Simulation summary

| formula | case | functional | remark | metastable charge-state transition level (5+/4+) referenced to the VBM [eV] | metastable charge-state transition level (4+/3+) referenced to the VBM [eV] | metastable charge-state transition level (3+/2+) referenced to the VBM [eV] | metastable charge-state transition level (2+/+) referenced to the VBM [eV] | metastable charge-state transition level (+/0) referenced to the VBM [eV] |
|---|---|---|---|---|---|---|---|---|
| m-HfO2 | complex formed by sulfur at the oxygen position and sulfur at the oxygen position (SO–SO) | DFT-r2SCAN | a level of S_O–S_O may be missing | 0.11 | 1.21 | 0.15 | 1.84 | 1.60 |